Q: What does SevenNet-0+D3(BJ) (machine-learned potential) give for BaCd2Cs2Se4 [C2/m] (remark: without LO-TO splitting)?
A: The maximum zone-center phonon frequency (no LO-TO splitting) is 177 1/cm.

Task: estimate the PET-MAD-S 1.6+D3(BJ) (machine-learned potential) result for Ba4SiCl4 [C2/m] (remark: without LO-TO splitting).
Answer: maximum zone-center phonon frequency (no LO-TO splitting) 248 1/cm

Q: What does PET-MAD-S 1.6 (machine-learned potential) give for HfPt2Si2 [I4/mmm] (remark: without LO-TO splitting)?
A: The maximum zone-center phonon frequency (no LO-TO splitting) is 573 1/cm.

Q: What does DFT-PBEsol give for Al5Ga2N7 [C2/m] (remark: without LO-TO splitting)?
A: The maximum zone-center phonon frequency (no LO-TO splitting) is 726 1/cm.

Task: estimate the SevenNet-l3i5 (machine-learned potential) result for CsNa5Bi2 [P3m1] (remark: doubtful: it relaxed to a cell whose proportions differ from the given one's by over 8%; without LO-TO splitting).
Answer: maximum zone-center phonon frequency (no LO-TO splitting) 209 1/cm

Q: What does DFT-PBEsol give for RbSe2Ti [C2/c] (remark: without LO-TO splitting)?
A: The maximum zone-center phonon frequency (no LO-TO splitting) is 366 1/cm.

Task: estimate the SevenNet-0 (machine-learned potential) result for AgBi6In12 [R-3] (remark: doubtful: it relaxed to a cell whose proportions differ from the given one's by over 8%; without LO-TO splitting).
Answer: maximum zone-center phonon frequency (no LO-TO splitting) 92 1/cm

Q: What does PET-OMat-S (machine-learned potential) give for TaW2Mo2 [R-3m] (remark: without LO-TO splitting)?
A: The maximum zone-center phonon frequency (no LO-TO splitting) is 224 1/cm.